DFT results

[r2SCAN ΔSCF on r2SCAN+rVV10 geometries] clean NiSi(010) surface (indexed in Pnma with b as the shortest axis), Hf atom (in HfI2; bonded to 2 I, and to 3 Si and 3 Ni of the surface) of reacted HfI4 (split into HfI2 (on Ni and Si), I (on Ni) and I (on Si)), coverage 0.89 per nm² (remark: not checked against measurements; the thin slab distorts; the surface is metastable, as it has a lower form; other products may be lower; less sure for a transition metal in a compound): core-level Hf 4f7/2 binding-energy shift (relative to Hf bonded to 4 I in gaseous HfI4, after adding the adsorbate-free surface's work function) = -3.65 eV, initial-state part of the Hf 4f7/2 shift (relative to Hf bonded to 4 I in gaseous HfI4, after adding the adsorbate-free surface's work function) = -1.28 eV, final-state (screening) part of the Hf 4f7/2 shift (relative to Hf bonded to 4 I in gaseous HfI4, after adding the adsorbate-free surface's work function) = -2.37 eV